{"formula": "cubic carbon (C)", "sg": "Fd3̄m, No. 227", "case": "substitutional O impurity complexed with a substitutional Ge impurity, charge +1, spin 1/2, about Cs symmetry, nucleus: C with 4 C at 1.48 to 1.55 Å, 1.48 Å from the atom with the most spin, mean of 2 alike", "xc": "PBEsol on HSE06 geometries", "carbon-13 contact hyperfine coupling [MHz]": -19.5, "axial component b of the carbon-13 hyperfine tensor (A∥ = a + 2b) [MHz]": 1.68, "integrated spin magnetization in the atom's Voronoi volume [electrons]": 0.010}
{"formula": "3C-silicon carbide", "case": "Ga substituting for Si, 3C polytype, charge 0, spin 1/2, about C3v symmetry, nucleus: C with 4 Si at 1.89 to 1.90 Å, 2.97 Å from the atom with the most spin, mean of 3 alike", "xc": "r²SCAN on HSE06 geometries", "remark": "in a test radical the isotropic part was over 25% off the all-electron value", "carbon-13 contact hyperfine coupling [MHz]": 9.33, "axial component b of the carbon-13 hyperfine tensor (A∥ = a + 2b) [MHz]": 5.38}